[r2SCAN meta-GGA] melt-quenched amorphous InGaZnO4 (quench rate 270 K/ps), O atom (bonded to 2 Ga and 1 Zn at 1.84 to 1.99 Å), quenched, defect-free, sample ID 8 (remark: such values missed their lab check; a learned potential made the glass): C_Q (e²qQ/h) of ¹⁷O = 4.35 MHz, electric field gradient asymmetry parameter = 0.79